ωB97M-V//ωB97X-D3(BJ) predicts that the gas-phase dissociation ZnEt(NHMe)⁺ → Zn(NHMe) + C2H5⁺ (remark: not checked against measurements) has a dissociation energy at 0 K of 3.21 eV.
r2SCAN+rVV10 predicts that an α-PbO$_{2}$-type TiO$_{2}$ supercell (16 formula units) containing 2 Dy on the Ti sublattice and 1 oxygen vacancy (most stable of the configurations tested, unstressed, P1 space group) (remark: not checked against measurements; the α-PbO2-type cell is partly reconstructed; the α-PbO2-type cell's phonons weren't tested) has a shortest lattice constant of 4.696 Å, a middle lattice constant of 4.989 Å, a longest lattice constant of 5.410 Å, a volume per formula unit of 31.62 Å³ and a largest displacement from an ideal site of 1.84 Å.